DFT results

LDA gives the (11-20) face of InGaAlSb3 (P3m1, trigonal) (6.6 Å film) an E_vac − E_VBM of 4.8 eV. HSEsol predicts that the (11-20) face of MgZn2O3 (P3m1, trigonal) (8.2 Å film) has an E_vac − E_VBM of 6.7 eV. PBEsol gives a sheet of MoSTe (remark: doubtful) an E_vac − E_VBM of 5.9 eV. SCAN predicts that the (11-20) surface of anti-CdCl2-type Cs2O (R-3m) (4.1 Å film) has an E_vac − E_VBM of 2.0 eV. PBE0@PBE gives the (11-20) face of GaAlN2 (P3m1, trigonal) (6.3 Å film) an E_vac − E_VBM of 7.1 eV. rev-vdW-DF2 predicts that a 2D sheet of PbSb2Te4 (R-3m, rhombohedral) (2 layers) has an E_vac − E_VBM of 5.0 eV. PBE predicts that a sheet of BN (Fmm2) (2 layers) has an E_vac − E_VBM of 5.7 eV. PBE+D3(BJ) gives a 2D sheet of WMoS2Te2 (Pm, monoclinic) (1 layer) (remark: doubtful) an E_vac − E_VBM of 5.0 eV. r2SCAN+D3(BJ) predicts that the (11-20) face of LiCuS (P63/mmc, hexagonal) (7.8 Å film) has an E_vac − E_VBM of 5.6 eV. LDA gives a 2D sheet of Hf2ZrS3Se3 (Cm, monoclinic) (3 layers) an E_vac − E_VBM of 5.9 eV. r2SCAN gives the (010) face of MgZn3O4 (Cm, monoclinic) (4.9 Å film) an E_vac − E_VBM of 6.0 eV. PBE+D3 gives a (010) thin film of InGaAlAs3 (about 10 Å thick ({100} on the underlying tetragonal axes), with P for the outermost As) an E_vac − E_VBM of 5.1 eV. SCAN predicts that the (100) face of Bi2O2S (I4/mmm, tetragonal) (7.6 Å film) has an E_vac − E_VBM of 5.2 eV. r2SCAN+rVV10 gives a sheet of 2H-SnS2 (P-3m1) (4 layers) an E_vac − E_VBM of 7.1 eV. Measurements on SnS2 (P-3m1) find an ionisation energy of 6.44 eV (single crystal, 300 K, slight surface contamination, possible band bending, XPS). PBEsol predicts that the (11-20) face of BaCaF4 (R-3m, rhombohedral) (4.1 Å film) has an E_vac − E_VBM of 6.9 eV. r2SCAN predicts that the (11-20) face of Cd5S4Se (R3m, rhombohedral) (8.3 Å film) has an E_vac − E_VBM of 6.2 eV.